First-principles data

| Formula | Symmetry | Case | Functional | Remark | Result | expt. |
|---|---|---|---|---|---|---|
| PdNiSi2 | Pmn21 | - | SevenNet-0 (machine-learned potential) | doubtful: it relaxed to a cell whose proportions differ from the given one's by over 8% | modulus of rigidity (Hill average) 39.45 GPa; isotropic Young's modulus in the Voigt–Reuss–Hill (VRH) scheme 108.8 GPa | - |
| orthorhombic In₂AlAs₂Sb | Imm2 | - | PET-OMat-S (machine-learned potential) | - | modulus of rigidity (Hill average) 25.82 GPa; isotropic Young's modulus in the Voigt–Reuss–Hill (VRH) scheme 65.79 GPa; Poisson's ratio (Voigt–Reuss–Hill average) 0.274; empirical Vickers hardness estimate 3.899 GPa; longitudinal sound speed in the polycrystalline material 4.104 km s⁻¹; transverse sound velocity vt of the polycrystalline aggregate 2.290 km s⁻¹ | - |
| hexagonal Sc₂Nb₂Al₃ | P6/mmm | - | PET-MAD-S 1.6 (machine-learned potential) | - | modulus of rigidity (Hill average) 71.31 GPa; isotropic Young's modulus in the Voigt–Reuss–Hill (VRH) scheme 174.1 GPa; elastic tensor component C11 198.8 GPa; elastic tensor component C12 45.69 GPa; elastic tensor component C13 60.21 GPa; elastic tensor component C33 207.5 GPa | - |
| trigonal HfCrC | P3m1 | - | PET-OMat-S (machine-learned potential) | - | modulus of rigidity (Hill average) 64.22 GPa; isotropic Young's modulus in the Voigt–Reuss–Hill (VRH) scheme 169.2 GPa; elastic tensor component C11 308.3 GPa; elastic tensor component C12 75.19 GPa; elastic tensor component C13 79.85 GPa; elastic tensor component C33 300.3 GPa | - |
| orthorhombic PtFe₅ | Cmmm | - | MACE-MPA-0 (machine-learned potential) | - | modulus of rigidity (Hill average) 76.08 GPa; isotropic Young's modulus in the Voigt–Reuss–Hill (VRH) scheme 203.2 GPa | - |
| orthorhombic SrH₂ | Pnma | on the lattice of BaH2 | vdW-DF-C09 | - | modulus of rigidity (Hill average) 15.22 GPa; isotropic Young's modulus in the Voigt–Reuss–Hill (VRH) scheme 34.05 GPa; Poisson's ratio (Voigt–Reuss–Hill average) 0.118; longitudinal sound speed in the polycrystalline material 3.558 km s⁻¹; transverse sound velocity vt of the polycrystalline aggregate 2.341 km s⁻¹ | - |
| α-SnO | P4/nmm | - | optB88-vdW | - | modulus of rigidity (Hill average) 20.37 GPa; isotropic Young's modulus in the Voigt–Reuss–Hill (VRH) scheme 51.45 GPa; elastic tensor component C11 85.03 GPa; elastic tensor component C12 76.91 GPa; elastic tensor component C13 14.39 GPa; elastic tensor component C33 29.37 GPa | - |
| tetragonal Mg₅S₄Te | I4̄m2 | - | PET-OMat-S (machine-learned potential) | - | modulus of rigidity (Hill average) 17.40 GPa; isotropic Young's modulus in the Voigt–Reuss–Hill (VRH) scheme 46.64 GPa; elastic tensor component C11 79.09 GPa; elastic tensor component C12 27.72 GPa; elastic tensor component C13 41.35 GPa; elastic tensor component C33 60.06 GPa | - |
| monoclinic LuAg₂NiO₄ | C2/m | - | SevenNet-0 (machine-learned potential) | - | modulus of rigidity (Hill average) 23.44 GPa; isotropic Young's modulus in the Voigt–Reuss–Hill (VRH) scheme 65.32 GPa; Poisson's ratio (Voigt–Reuss–Hill average) 0.393; longitudinal sound speed in the polycrystalline material 4.193 km s⁻¹; transverse sound velocity vt of the polycrystalline aggregate 1.758 km s⁻¹; ΘD (elastic) 245.3 K | - |
| rhombohedral SnPbSi₆ | R3m | - | DFT (PBEsol) | - | modulus of rigidity (Hill average) 39.58 GPa; isotropic Young's modulus in the Voigt–Reuss–Hill (VRH) scheme 100.2 GPa; elastic tensor component C11 131.8 GPa; elastic tensor component C12 47.13 GPa; elastic tensor component C13 39.37 GPa; elastic tensor component C33 128.2 GPa | - |
| monoclinic HfZr₃O₈ | Cm | - | MACE-MPA-0+D3(BJ) (machine-learned potential) | - | modulus of rigidity (Hill average) 45.80 GPa; isotropic Young's modulus in the Voigt–Reuss–Hill (VRH) scheme 125.2 GPa; Poisson's ratio (Voigt–Reuss–Hill average) 0.367; longitudinal sound speed in the polycrystalline material 6.391 km s⁻¹; transverse sound velocity vt of the polycrystalline aggregate 2.930 km s⁻¹; ΘD (elastic) 398.2 K | - |
| monoclinic Pt₂GeSi | P2₁/m | - | MACE-MPA-0 (machine-learned potential) | - | modulus of rigidity (Hill average) 56.28 GPa; isotropic Young's modulus in the Voigt–Reuss–Hill (VRH) scheme 152.2 GPa | - |
| wurtzite BP | P63mc | - | DFT (PBE) | - | modulus of rigidity (Hill average) 163.0 GPa; isotropic Young's modulus in the Voigt–Reuss–Hill (VRH) scheme 366.4 GPa; elastic tensor component C11 402.9 GPa; elastic tensor component C12 56.72 GPa; elastic tensor component C13 22.95 GPa | BP (F-43m): shear modulus = 136 GPa, Young's modulus = 324 GPa |
| rhombohedral LuIn₂GaO₆ | R3 | - | MACE-MPA-0 (machine-learned potential) | - | modulus of rigidity (Hill average) 63.86 GPa; isotropic Young's modulus in the Voigt–Reuss–Hill (VRH) scheme 168.4 GPa; elastic tensor component C11 269.7 GPa; elastic tensor component C12 138.1 GPa; elastic tensor component C13 98.01 GPa; elastic tensor component C33 206.9 GPa | - |
| tetragonal GeSi₆C₇ | I4̄m2 | - | PET-OMat-S (machine-learned potential) | - | modulus of rigidity (Hill average) 175.8 GPa; isotropic Young's modulus in the Voigt–Reuss–Hill (VRH) scheme 408.7 GPa; elastic tensor component C11 468.1 GPa; elastic tensor component C12 18.90 GPa; elastic tensor component C13 118.6 GPa; elastic tensor component C33 366.2 GPa | - |
| tetragonal Zn₅S₄Te | I4̄m2 | - | PET-OMat-S (machine-learned potential) | - | modulus of rigidity (Hill average) 29.22 GPa; isotropic Young's modulus in the Voigt–Reuss–Hill (VRH) scheme 75.72 GPa; elastic tensor component C11 111.0 GPa; elastic tensor component C12 25.77 GPa; elastic tensor component C13 49.49 GPa; elastic tensor component C33 84.70 GPa | - |